PBEsol on r²SCAN+rVV10 geometries predicts that the 2-cation-layer brookite TiO2(210) slab in vacuum (orientation given in the axes of a 9.2 × 5.4 × 5.1 Å cell, both faces clean) (remark: not checked against measurements; these methods wrongly put other TiO2 phases below rutile) has an excess energy over the rutile-type (P42/mnm) bulk crystal of 346.2 meV per cation and an energy of the bulk counterpart above bulk rutile (P42/mnm) of -41.9 meV per cation.